Calculated properties

1. Bi$_2$GaZr$_3$TaHf$_2$ [Amm2]: vdW-DF3-opt2 N(E) within ~0.4 eV of E$_F$ 0.648 states/eV per atom
2. Al$_{16}$Rh$_7$Ti$_6$ [Fm$\bar{3}$m]: LDA N(E) within ~0.4 eV of E$_F$ 0.575 states/eV per atom
3. TaHf$_4$Se$_5$Te$_5$ [P3m1], $\mathrm{Vac_{Te}}$[0] center (site 3 of 5), calculated in a cell of 45 atoms: HSE06+D3(BJ) (remark: doubtful: the cells may differ in a second way, such as a distortion that only some of them made, so their differences needn't come from the stated change) N(E) within ~0.4 eV of E$_F$ 0.228 states/eV per atom
4. Sc$_3$P$_2$ [Pnma], $\mathrm{As_{P}}$ center (7-fold site), substituted fraction x = 1/16: HSE06 N(E) within ~0.4 eV of E$_F$ 0.471 states/eV per atom